First-principles data

Compound, System, Functional, Remark, log10[k(250 °C)/s⁻¹] for the adsorbed precursor state reacting
clean W(110), "reaction Hf(NEtMe)4 → Hf(NEtMe)3* + NEtMe* (Hf(NEtMe)4 = tetrakis(ethylmethylamido)hafnium) at a full inhibitor layer of butanal (bound by butanal → C4H7O* + ½ H2; 4.0 per nm²), less one molecule per cell,, surface cell area 1.48 nm², p = 10 Pa", transition-state theory on rev-vdW-DF2//r²SCAN+rVV10, "not checked against measurements; from a constrained structure, not a true saddle; with estimated vibrations", -25.2